First-principles data

With PBEsol on r²SCAN+rVV10 geometries, we obtain for a slab model of the orthorhombic Pca21 ZrO$_2$ (100) surface (free-standing, 6 cation layers) (polar axis c, 1×2 cell, bare, doped with 1 Ta for Zr and 1 N for O per 51 Å² cell, dopants in the middle layers) (remark: not checked against measurements; the doped film is only metastable) a solution energy, taking up monoclinic TaON and giving off monoclinic ZrO$_2$ of 0.571 eV per Ta and an absolute change on doping in the vacuum-level difference between the two faces of 0.03 eV.